First-principles data

DFT (r2SCAN) run on MgMnN2 [R-3m] finished: net magnetization μ₀M with unconstrained spin directions = 0.00 T, ΔE = E(FM) − E(lowest order, noncollinear included) = 40 meV per magnetic atom
DFT (r2SCAN) run on ErMnO3 [Pnma] (remark: 4f moments left out) finished: net magnetization μ₀M with unconstrained spin directions = 0.00 T, net magnetic moment per magnetic atom with unconstrained spin directions = 0.00 Bohr magnetons